Simulation summary

| Crystal | Symmetry | System | Functional | Remark | Surface energy γ [J m-2] |
|---|---|---|---|---|---|
| MgCoO₃(0001) surface | R-3, rhombohedral | film thickness 9.0 Å | PET-OMat-S (machine-learned potential) | - | 0.7 |
| TiPdNiGa(110) surface | F-43m, cubic | film thickness 6.4 Å | vdW-DF-cx | doubtful: it includes the strain energy of another functional's geometry | 1.9 |
| PbN₃Br(010) surface | Pnma, orthorhombic | film thickness 4.2 Å | r2SCAN meta-GGA | - | 0.1 |
| Au₂AgAl(110) surface | P4/mmm, tetragonal | film thickness 4.4 Å | PET-OMat-S (machine-learned potential) | - | 0.8 |
| Pd₂CuAl(100) surface | I4/mmm, tetragonal | film thickness 8.0 Å | MS0 | doubtful: it includes the strain energy of another functional's geometry | 1.8 |
| PdCuZnAl | P4mm | (110) surface, 6.4 Å film | HSE06 hybrid DFT | doubtful: it includes the strain energy of another functional's geometry | 1.2 |
| PtBiSb(001) surface | P2₁3, cubic | film thickness 6.6 Å | SevenNet-0 (machine-learned potential) | - | 0.4 |
| RbNaTeBr₆(11-20) surface | P312, trigonal | film thickness 3.7 Å | DFT (PBEsol) | - | 0.2 |
| Cs₂ScAgF₆(110) surface | Fm-3m, cubic | film thickness 9.5 Å | PET-MAD-S 1.6 (machine-learned potential) | - | 0.4 |
| BaCu2P2 | I4/mmm | (100) surface, 7.9 Å film | vdW-DF2 | doubtful: it includes the strain energy of another functional's geometry | 0.6 |
| Ti2Ag | I4/mmm | (101) surface, 14.1 Å film | r²SCAN+SOC | doubtful: it includes the strain energy of another functional's geometry | 2.0 |
| BaSrCa2Sb2O | I4mm | (100) surface, 4.8 Å film | r²SCAN+rVV10 | - | 0.9 |
| Pb₃SSe₂(010) surface | P2₁/m, monoclinic | film thickness 6.4 Å | PET-OMAD-S (machine-learned potential) | - | 0.5 |
| V₂NiSi₂(001) surface | C2/m, monoclinic | film thickness 15.2 Å | HSE06 hybrid DFT | doubtful: it includes the strain energy of another functional's geometry | 2.7 |
| Ni₇Si₃(100) surface | C2/m, monoclinic | film thickness 17.9 Å | BEEF-vdW | doubtful: it includes the strain energy of another functional's geometry | 1.9 |
| Ca₂LaSbO₆(001) surface | P2₁/c, monoclinic | film thickness 4.1 Å | HSE06 hybrid DFT | - | 1.5 |